ZrAlCuS₄ (Imma, No. 74); DFT (r2SCAN) (remark: without LO-TO splitting); top zone-centre optical mode 395 cm^-1
panichiite (ammonium stannic chloride); r2SCAN+rVV10 (remark: has imaginary modes; without LO-TO splitting); top zone-centre optical mode 3419 cm^-1
yttrium thiophosphate (P1̄, No. 2); r2SCAN+rVV10 (remark: without LO-TO splitting); top zone-centre optical mode 611 cm^-1
IrGaYO₆ (P3̄1c, No. 163); DFT (r2SCAN) (remark: without LO-TO splitting); top zone-centre optical mode 744 cm^-1
CrMnAsO₆ (P4₂nm, No. 102); r2SCAN+U (remark: without LO-TO splitting); top zone-centre optical mode 823 cm^-1
VNiO₃ (P1̄, No. 2); r2SCAN+U (remark: without LO-TO splitting); top zone-centre optical mode 712 cm^-1
ferric selenate (R3̄, No. 148); r2SCAN+U (remark: without LO-TO splitting); top zone-centre optical mode 976 cm^-1
Pb₂As₃O₆Br (P2₁/m, No. 11); DFT (r2SCAN) (remark: without LO-TO splitting); top zone-centre optical mode 782 cm^-1